Calculated properties

monoclinic hafnium oxide, C–S defect pair (CO–SO), in its lowest form at each charge by r²SCAN (remark: its two charges lie on unlike sites or axes; not checked against measurements) → transition level above valence band (0/-2) 3.02 eV, pressure coefficient of the transition level's height above the valence band (0/-2) 21 meV/GPa, pressure coefficient of the transition level's depth below the conduction band (0/-2) -15 meV/GPa
wurtzite AlN (P63mc), Be on Al's site next to a vacancy of N, in its lowest form at each charge by HSE06 (remark: not checked against measurements) → transition level above valence band (+1/0) 1.68 eV, pressure coefficient of the transition level's height above the valence band (+1/0) -24 meV/GPa, pressure coefficient of the transition level's depth below the conduction band (+1/0) 68 meV/GPa
4H-silicon carbide, Mg–P defect pair (MgSi–PC), on the quasi-cubic site of C and the quasi-cubic site of Si, net spin 2 μB at charge +1 and 1 μB at charge 0 by r²SCAN (remark: the spin is unsure; this method missed its lab check) → transition level above valence band (+1/0) 0.15 eV, transition level below conduction band (+1/0) 2.46 eV
gallium nitride, Sc–N defect pair (Sc_{Ga}–N_{i}), in its lowest form at each charge by HSE06 (remark: not checked against measurements) → transition level above valence band (0/-1) 2.39 eV, pressure coefficient of the transition level's height above the valence band (0/-1) 4 meV/GPa, pressure coefficient of the transition level's depth below the conduction band (0/-1) 34 meV/GPa
sinoite (disilicon dinitride oxide), B–vacancy defect pair (BSi–VO), in its lowest form at each charge by DD-r2SCAN (remark: not checked against measurements) → transition level above valence band (0/-1) 4.95 eV, pressure coefficient of the transition level's height above the valence band (0/-1) 6 meV/GPa, pressure coefficient of the transition level's depth below the conduction band (0/-1) 57 meV/GPa
wurtzite ZnO (P63mc), Ru on Zn's site by DD-RSH-CAM (remark: less sure for a partly filled d or f shell; the host's gap may be too wide) → transition level above valence band (+3/+2) 0.96 eV, transition level below conduction band (+3/+2) 2.98 eV
Ca_i in amorphous Al3O3N, mean over cells' lowest sites by PBEsol on r2SCAN geometries (remark: not checked against measurements; a learned potential made the glass; a charge between them is left out, as it didn't stay on the guest) → transition level above valence band (+2/0) 2.49 eV
ordered Mg0.125Zn0.875Se (F-43m), substitutional Nb on the Mg site (NbMg), an ordered alloy by G0W0 from r2SCAN + r2SCAN relaxation energies (remark: less sure for a partly filled d or f shell; a charge may not be stable; an unsure finite-size correction; the host's gap may be too narrow; not converged with the cell's size; not checked against measurements) → transition level above valence band (+3/+2) 0.47 eV
interstitial O in amorphous In-Ga-Zn oxide (In:Ga:Zn = 2:1:3), at a site where it rests at charge 0 as a peroxide ion, with O bonded to Zn at 1.98 Å, Zn at 2.06 Å, Zn at 2.07 Å, and O bonded to Zn at 1.92 Å, In at 2.20 Å by HSE06 (remark: a learned potential made the glass; not checked against measurements, and a related check on crystals missed; one site in one model) → transition level above valence band (0/-2) 1.43 eV
rhombohedral perovskite lanthanum aluminate, substitutional Si on the La site (SiLa) by r2SCAN with HSE06 band edges (remark: r2SCAN misplaces the host's 4f levels; the host's gap may be too narrow; this method missed its lab check) → transition level above valence band (+1/-1) 3.50 eV, transition level below conduction band (+1/-1) 1.82 eV
ferroelectric strontium bismuth tantalate, substitutional Na on the Bi site (NaBi) by r2SCAN with HSE06 band edges (remark: the host's gap is unsure; the carriers probably lie mostly on the host's atoms) → transition level above valence band (+3/+1) 1.08 eV, transition level below conduction band (+3/+1) 2.68 eV
cubic diamond (carbon), Al–Al defect pair (AlC–AlC), in its lowest form at each charge by HSE06 (remark: the pair may not be bound) → transition level above valence band (0/-1) 4.04 eV, pressure coefficient of the transition level's height above the valence band (0/-1) 10 meV/GPa, pressure coefficient of the transition level's depth below the conduction band (0/-1) -4 meV/GPa
gallium phosphide, substitutional Cr on the Ga site (CrGa), in its lowest form at each charge by HSE06 (remark: not checked against measurements) → transition level above valence band (0/-1) 0.94 eV, pressure coefficient of the transition level's height above the valence band (0/-1) 14 meV/GPa, pressure coefficient of the transition level's depth below the conduction band (0/-1) -34 meV/GPa [expt.: GaP (F-43m): defect level above the valence band = 1.12 eV (for Cr, single acceptor (0/-))]
ordered AlSb0.5As0.5 (P-4m2), interstitial Li atom (Li_{i}), an ordered alloy by HSE06 + a hydrogenic model with r2SCAN's band mass (remark: a lower state may be missing; spin-orbit coupling matters here, and is left out; this method missed its lab check) → transition level above valence band (+1/0) 1.32 eV, transition level below conduction band (+1/0) 0.02 eV
cadmium telluride, substitutional As on the Te site (AsTe) by DD-RSH-CAM (remark: spin-orbit coupling matters here, and is left out; not converged with the cell's size; a lower state may be missing; a charge may not be stable; this method missed its lab check) → transition level above valence band (+1/0) 0.09 eV, transition level below conduction band (+1/0) 1.87 eV
Si2CN4 (Aea2), Re on C's site by HSE06 (remark: spin-orbit coupling matters here, and is left out; less sure for a partly filled d or f shell; a charge may not be stable; the host's gap may be too narrow) → transition level above valence band (+1/0) 2.32 eV, transition level below conduction band (+1/0) 3.47 eV, transition level above valence band (0/-1) 2.53 eV, transition level below conduction band (0/-1) 3.25 eV